{"formula": "Ga2ScBN4", "sg": "No. 187", "xc": "MACE-MPA-0 (machine-learned potential)", "remark": "doubtful: it includes the strain energy of another functional's geometry", "E_f [eV atom⁻¹]": 0.06}